Within r²SCAN, NiAs-type BaO is found to have a high-frequency dielectric constant of 4.18, an ionic dielectric constant of 19.2, a refraction index of 2.04, a linear birefringence of 0.046, a sub-gap reflectivity R of 0.118 and an optical polarizability of 5.05 Å³ per formula unit. When BaO (rock-salt, Fm-3m) is measured, the refractive index is 1.98 (at 589 nm). When BaO (rocksalt, Fm-3m) is measured, the electronic permittivity is 3.83. Within r2SCAN + spin-orbit coupling, holes in Sr3BiAs (space group #59) (remark: The undoped crystal's own electrons and holes change the coefficient by 10 μV/K or more up to 10¹⁹ per cm³ at 900 K, and the second set's often at heavier doping and lower temperature too. Those values hang on the gap, and on giving electrons and holes the same relaxation time. r2SCAN usually makes a gap too narrow. HSE06 gives these bands a gap of 0.89 eV) is found to have a Seebeck coefficient at 600 K and a carrier concentration of 1e+18 cm⁻³ of 563 μV/K, a Seebeck coefficient at 600 K and a carrier concentration of 1e+19 cm⁻³ of 368 μV/K, a Seebeck coefficient at 600 K and a carrier concentration of 1e+20 cm⁻³ of 182 μV/K and a Seebeck coefficient at 600 K and a carrier concentration of 1e+21 cm⁻³ of 88 μV/K. Within r²SCAN, Sr2CuGe3 (space group #69) is found to have an intrinsic resistivity at 300 K of 56 μΩ-cm. Within r²SCAN, KZnBe3F9 (space group #188) is found to have a NLO coefficient d_powder of 0.04 pm/V, a largest second-harmonic generation d coefficient for all-parallel polarisations of 0.06 pm/V and a Miller's delta of 0.068 pm/V.